Computed values

In3PSb2 in Imm2 was studied in AM05, where its shear modulus (VRH average) equals 23.96 GPa, its Hill Young's modulus EH equals 61.36 GPa, its Poisson's ratio (Voigt–Reuss–Hill average) equals 0.281, its HV (empirical estimate) equals 3.618 GPa, its speed of sound (longitudinal, polycrystalline) equals 3.803 km s⁻¹ and its polycrystalline transverse sound velocity equals 2.100 km s⁻¹. Within GFN1-xTB (tight binding), 3R-MoSe₂ in R3m, no. 160 (+1.5% uniaxial strain along [11-20]) is found to have a strain energy of 1.629 meV atom⁻¹ and a uniaxial stress (tension positive) of 1.688 GPa. monoclinic tungsten oxide (WO₃) in P2₁/c, no. 14 was studied in GGA-PBEsol, where its calculated minimum direct band gap equals 1.507 eV. Experiment gives WO3 (monoclinic, P21/c) a band gap of 2.79 eV (powder, sheet-like crystals with predominant {002} facets). tetragonal intermetallic Sc₂VZn in P4/mmm, no. 123 was studied in MS1 (remark: not the ground state; doubtful), where its calculated bandgap energy equals 0.00 eV. monoclinic Rb₄S₄SeTe in Cm, no. 8 was studied in GGA-PBEsol, where its atomic volume equals 30.2 Å³/atom. Cu2SiS2Te in Imm2 was studied in r²SCAN, where its atomic volume equals 20.1 Å³/atom. Within rVV10, monoclinic titanium zirconium tin sulfide (TiZrSnS₆) in Cm, no. 8 (+1.6% biaxial strain in the (001) plane) is found to have a strain energy of 2.948 meV atom⁻¹ and a mean in-plane stress σ∥ (positive = tensile) of 1.272 GPa. tetragonal intermetallic Ta₄NiAl in I422, no. 97 was studied in r²SCAN, where its crystal density equals 13.78 g/cc, its nearest-neighbor distance averaged over all atoms equals 2.608 angstrom, its a-axis lattice constant equals 6.273 angstrom, its unit-cell parameter c equals 4.957 angstrom and its mean Ta-site bond distance (CN = 15) equals 3.032 angstrom. Within HSE12s, Ni6AlAs in P4/mmm is found to have an electronic DOS in a window of about ±0.2 eV centered on the Fermi energy of 0.424 states/eV per atom. orthorhombic intermetallic Nb₂Au₃ in Immm, no. 71 was studied in r²SCAN, where its atomic volume equals 17.4 Å³/atom. monoclinic cadmium lead tin sulfide (CdPb₃Sn₂S₆) in Pm, no. 6 (at 6 GPa) was studied in SOGGA, where its atomic volume equals 21.9 Å³/atom. tetragonal barium platinum nickel arsenide (BaPtNiAs₂) in I-4m2, no. 119 was studied in AM05, where its atomic volume equals 20.7 Å³/atom. Within r²SCAN, trigonal mercury zinc sulfide (HgZn₇S₈) in P3m1, no. 156 is found to have a lowest Γ-point phonon frequency excluding acoustic modes (imaginary reported as negative) of 22.51 cm⁻¹, a directionally averaged lattice thermal conductivity κL at 300 K of 4.638 W/mK, a κL (⊥ c, 300 K) of 6.043 W/mK and an average lattice thermal conductivity of the isotopically pure crystal at 300 K of 4.893 W/mK. Within GGA-PBEsol, rhombohedral lead magnesium tin telluride (Pb₂MgSnTe₄) in R3m, no. 160 (+2% biaxial strain in the (11-20) plane, other dimensions held) is found to have a strain energy of 7.849 meV atom⁻¹ and a mean in-plane stress σ∥ (positive = tensile) of 1.922 GPa. Within GGA-PBEsol, rhombohedral yttrium thallium indium chloride (YTl₂InCl₆) in R3, no. 146 (remark: doubtful) is found to have a me* of 0.95 m₀. rhombohedral scandium indium nitride (Sc₂InN) in R-3m, no. 166 was studied in r²SCAN, where its lowest Γ-point phonon frequency excluding acoustic modes (imaginary reported as negative) equals 98.99 cm⁻¹, its phonon-limited in-plane resistivity ρab at 300 K equals 15.76 μΩ-cm, its c-axis ρe-ph at 300 K equals 43.58 μΩ-cm, its electron-phonon coupling parameter equals 0.327 and its electron mean free path at 300 K equals 7.053 nm. monoclinic hafnium niobium vanadium carbide (HfNbV₂C₄) in P2/m, no. 10 was studied in HSEsol+SOC, where its electronic DOS in a window of about ±0.2 eV centered on the Fermi energy equals 0.352 states/eV per atom. Within GGA-PBEsol, inverse perovskite InLa₃O (+2.25% uniaxial strain along [110]) is found to have an atomic volume of 25.4 Å³/atom. Within rVV10, Sb3GaSe2S2Te2 in Cm is found to have a highest phonon frequency at q = 0 for the cell used in the calculation of 249.7 cm⁻¹ and a mixing enthalpy with respect to Cm Sb₃GaSe₄Te₂ and Cm Sb₃GaS₄Te₂ of -4.634 meV atom⁻¹. Within r²SCAN+SOC, orthorhombic intermetallic Y₂PtCuAl₄ in Amm2, no. 38 (on the lattice of Sc2PtCuAl4) is found to have an electronic DOS in a window of about ±0.2 eV centered on the Fermi energy of 0.249 states/eV per atom. orthorhombic intermetallic NiCuIn in Amm2, no. 38 was studied in OFR2, where its formation energy per atom equals -0.05 eV atom⁻¹. Within r²SCAN, cubic potassium telluride (K₂Te) in Fm-3m, no. 225 (+3% uniaxial strain along [001]) (remark: without LO-TO splitting) is found to have a highest-frequency Γ mode without LO–TO splitting of 112 cm⁻¹. C in Fd-3m (+2.25% shear strain between [001] and [110]) was studied in HSE06, where its lowest Γ-point phonon frequency excluding acoustic modes (imaginary reported as negative) equals 1343 cm⁻¹. Within r²SCAN, W3Cu in Pm-3n is found to have an electronic DOS in a window of about ±0.2 eV centered on the Fermi energy of 0.727 states/eV per atom.